DFT results

formula, symmetry, functional, average electron effective mass [m_0]
MgHg2Zn3Te6, "P3m1, trigonal", PBEsol, 0.04